At the WC level, cubic Fe9Co7 (space group Pm-3m) shows an electronic DOS in a window of about ±0.4 eV centered on the Fermi energy of 0.624 states/eV per atom, a spin polarisation of the electronic states near the Fermi level of -39.79 % and a largest on-site spin moment of 2.758 μB. According to DFT-LDA, neutral Zr(Co) (site 1 of 2) in cubic Zr6Co7Al16 (space group Fm-3m) (29-atom cell) has an electronic DOS in a window of about ±0.4 eV centered on the Fermi energy of 0.798 states/eV per atom and a largest on-site spin moment of 0.000 μB. According to DFT (PBEsol), a neutral Te vacancy in PtTe (space group R-3m) (28-atom cell) has an electronic DOS in a window of about ±0.4 eV centered on the Fermi energy of 0.484 states/eV per atom. According to r2SCAN+D3(BJ)-ATM, neutral Sb(i) in monoclinic SbOBr3 (space group C2/m) (30-atom cell) (remark: doubtful: the average over energy may be far from the value at the Fermi level itself, and can even change the other way) has an electronic DOS in a window of about ±0.4 eV centered on the Fermi energy of 0.204 states/eV per atom. According to PW91, ZrMoN2 (space group P-6m2) has an electronic DOS in a window of about ±0.4 eV centered on the Fermi energy of 0.286 states/eV per atom. According to DFT (PBE), neutral Vac(Ni) in tetragonal Ni2B (space group I4/mcm) (24-atom cell) has an electronic DOS in a window of about ±0.4 eV centered on the Fermi energy of 0.644 states/eV per atom. At the r2SCAN meta-GGA level, S(N) in rhombohedral HfNbCN (space group R3m) (1 in 7) shows an electronic DOS in a window of about ±0.4 eV centered on the Fermi energy of 0.315 states/eV per atom. According to WC, Mn3Pd3Si2Ge (space group P-6) has an electronic DOS in a window of about ±0.4 eV centered on the Fermi energy of 0.453 states/eV per atom, a spin polarisation of the electronic states near the Fermi level of -54.25 % and a largest on-site spin moment of 3.175 μB. At the r2SCAN meta-GGA level, cubic Li2AgSn (space group F-43m) shows an electronic DOS in a window of about ±0.4 eV centered on the Fermi energy of 0.252 states/eV per atom. According to DFT (PBE), neutral H(i) in orthorhombic ordered Hf0.5Ti0.5Si (space group Pmc21) (32-atom cell) has an electronic DOS in a window of about ±0.4 eV centered on the Fermi energy of 0.347 states/eV per atom. At the DFT (PBE) level, a neutral Ga vacancy in Mn2GaAl2Ge (space group P4mm) (24-atom cell) shows an electronic DOS in a window of about ±0.4 eV centered on the Fermi energy of 0.481 states/eV per atom, a spin polarisation of the electronic states near the Fermi level of -19.81 %, a net magnetic moment of the simulation cell (spin only) of 16.52 μB and a largest on-site spin moment of 2.164 μB. At the AM05 level, neutral Vac(Zn) (next to 3 Al, 6 Pt and 4 Zn) in monoclinic Pt3Zn3Al2 (space group Pm) (32-atom cell) shows an electronic DOS in a window of about ±0.4 eV centered on the Fermi energy of 0.308 states/eV per atom.